First-principles data

[GGA-PBEsol] Co3MnNb2 in P6_3/mmc: E_f = -0.2 eV/atom
[TPSS] PbAlY in Cmcm (remark: doubtful: it includes the strain energy of another functional's geometry): E_f = -0.3 eV/atom
[revTPSS] Ti2SiGe in Pmmm (remark: doubtful: it includes the strain energy of another functional's geometry): E_f = -0.6 eV/atom
[MACE-MPA-0 (machine-learned potential)] Ga2PdLa in Cmmm: E_f = -0.8 eV/atom
[PET-OMat-S (machine-learned potential)] AlBAs2 in Pmma (remark: doubtful: it includes the strain energy of another functional's geometry): E_f = 0.4 eV/atom
[revPBE] Sn2PbBaO6 in Pmm2 (remark: doubtful: it includes the strain energy of another functional's geometry): E_f = -1.5 eV/atom
[PET-OMAD-S (machine-learned potential)] Au2Ag in P63/mmc: E_f = 0.0 eV/atom
[PET-MAD-S 1.6 (machine-learned potential)] Zn3Sb2 in Pn-3m: E_f = 0.1 eV/atom; vs observed: Zn3Sb2 (phase not stated): formation enthalpy -30.5 kJ/mol (298 K)
[MS2] Sn4S5TeSe2 in Cm (remark: doubtful: it includes the strain energy of another functional's geometry): E_f = -0.4 eV/atom
[GGA-PBE] La2ScAlO6 in P4/mmm: E_f = -3.3 eV/atom
[PBE+U] Hf4EuBa4S13 in I4/mmm: E_f = -2.1 eV/atom
[vdW-DF-cx] LuScO3 in I4/mcm: E_f = -3.2 eV/atom
[GGA-PBE] rutile TiO2 in P4_2/mnm: E_f = -3.0 eV/atom; vs observed: formation enthalpy -945 kJ/mol (rutile, 298 K)
[LAK] GaAlNAs in P3m1: E_f = -0.4 eV/atom
[r²SCAN] In2V4BO in P-3m1: E_f = -0.6 eV/atom
[GGA-PBEsol] AlGaAs2 in Pmc2_1: E_f = -0.4 eV/atom